When HfZrRu2H6 (space group Amm2) is calculated with DFT (r2SCAN), the highest Γ-point phonon frequency without LO–TO splitting is 1761 cm⁻¹, the lowest optical phonon frequency is 99 cm⁻¹ and the in-phase vibration frequency of H and its periodic replicas is 1143 cm⁻¹.